DFT results

[r2SCAN+rVV10] 1T-ZrS2 monolayer, free-standing, with one top-side S point vacancy and one Au atom, adsorbed from below (remark: the spin state depends on the k-mesh): local magnetic moment on the Au atom from Hirshfeld partitioning = 0.00 μB, total magnetization = 1 μB